DFT results

Formula, Space group, Case, Functional, Remark, Theoretical band gap [eV], measured
(010)-oriented orthorhombic As2GaIn2Sb surface, #44, film thickness 19.3 Å, HSE06+D3(BJ), -, 1.0, -
(110)-oriented tetragonal MgN2Ta surface, #123, film thickness 10.9 Å, LDA, -, 0.0, -
monoclinic C2N2S2Sr, #15, -, WC, -, 3.7, -
rhombohedral bismuth triselenide, -, -, LDA (VWN), doubtful: the gap is so narrow that the bands may be crossed or inverted, 0.0, "band gap = 0.3 eV (rhombohedral, single crystal)"
(0001)-oriented C40 vanadium disilicide surface, -, film thickness 10.6 Å, RPBE, -, 0.0, "bulk VSi2 (P6222): band gap = 0 eV (a metal, no gap)"
monoclinic CoCu2, #12, -, r²SCAN, -, 0.0, -
rhombohedral TlBiTe2 (thallium bismuth ditelluride), #166, "(10-10) face, film thickness 5.3 Å", HSE03, -, 0.3, -
rhombohedral ordered CdAl1.5In0.5O4, #166, -, revTPSS, -, 1.8, -